We ran r²SCAN on Mn3CoNi4 (P4/mmm) and found that its magnetic moment is 1.9 μ_B/atom. When HfVCr2N2 (Amm2) is calculated with LDA, the magnetic moment is 0.1 μ_B/atom. When Mg2Sc3MnS8 (R-3m) is calculated with LDA+SOC (remark: doubtful: the smearing may have much effect on the result), the magnetic moment is 0.3 μ_B/atom. When FeGe2 (I4/mcm) is calculated with HSE06, the magnetic moment is 0.7 μ_B/atom. We ran rVV10 on HfMoSe3Te (Pm) and found that its magnetic moment is 0.1 μ_B/atom. When LuMn4Cu3O12 (Im-3) is calculated with GGA-PBEsol, the magnetic moment is 0.5 μ_B/atom. When Mn3Co3Ni2 (Immm) (+3% biaxial strain in the (100) plane) is calculated with WC, the magnetic moment is 1.7 μ_B/atom. We ran r²SCAN on Co2Pt4AuPd (P4mm) and found that its magnetic moment is 0.7 μ_B/atom. We ran vdW-DF2 on FeNbF6 (Fm-3m) (AFM stacking of FM (311) layers) and found that its magnetic moment is 0.0 μ_B/atom. We ran HSE06 on NiGaF5 (Immm) and found that its magnetic moment is 0.3 μ_B/atom. When VCu8 (I4/mmm) (+4.5% strain along [001], no Poisson relaxation) is calculated with GGA-PBEsol (remark: not the ground state), the magnetic moment is 0.3 μ_B/atom. When La2MnZnAs2S2 (P-4m2) (+1% isotropic strain within the (100) plane) is calculated with HSE06, the magnetic moment is 0.0 μ_B/atom. We ran GGA-PBEsol on Fe6GaAl5 (Cmmm) (spins alternating (001) planes) and found that its magnetic moment is 0.0 μ_B/atom. We ran PBEsol+U on VGaF3 (Pm-3m) and found that its magnetic moment is 0.0 μ_B/atom. We ran r²SCAN on K2MoF6 (P-3m1) and found that its magnetic moment is 0.2 μ_B/atom. We ran GGA-PBEsol on CeSF (P4/nmm) (+1.5% biaxial strain in the (001) plane) and found that its magnetic moment is 0.3 μ_B/atom.